When a vacancy of N in wurtzite AlN in P63mc (charge -2, spin 1/2, about Cs symmetry, nucleus: N with 4 Al at 1.87 to 2.02 Å, 2.02 Å from the atom with the most spin, mean of 2 alike) is calculated with DD-PBE0 on HSE06 geometries (remark: the sign means little, as η is near 1), the C_Q(¹⁴N) is -0.40 MHz.
We ran r²SCAN on an O atom (bonded to 2 In and 2 Zn; 3.77 Å from the defect) at interstitial H (charge -1; as a hydroxyl; nearest metals Ga at 2.2 Å, In at 2.5 Å, Zn at 2.6 Å, Ga at 2.7 Å and Ga at 2.8 Å) in non-crystalline InGaZnO4 formed by cooling at 3 kelvin per picosecond (remark: not checked against measurements; a learned potential made the glass; it may ionize in a larger cell; metals trap two of the electrons, and in HSE06 such forms are almost never as stable as charge +1; includes a lasting rearrangement of the glass; without the cell's charged background, about 0.2 eV higher per unit of positive charge; with the core hole its sign may differ) and found that its initial-state O 1s binding energy relative to the average for oxygen in the defect-free film is -0.32 eV and its change in the atom's initial-state O 1s binding energy on introducing the defect is -0.30 eV.